Calculated properties

Task: estimate the PBEsol result for IrPdSi2 [P21/m].
Answer: lattice parameter a 5.427 Å, lattice constant b 3.505 Å, lattice parameter c 6.052 Å, ρ 10.24 g/cc, avg. NN distance r<sub>NN</sub> 2.408 Å and angle β between the conventional lattice vectors a and c 90.62 degrees